First-principles data

crystal  symmetry  functional  plasma frequency [eV]  RMS Fermi velocity [×10⁵ m/s]  resistivity–mean free path product (ρλ) [×10⁻¹⁶ Ω m²]  ħω_p,min [eV]  max. plasma freq. [eV]  product of resistivity and electron mean free path along the most favourable axis [×10⁻¹⁶ Ω m²]
Mn$_2$FeS$_4$  Imma  r²SCAN  1.37  2.23  64.4  1.18  1.57  52.2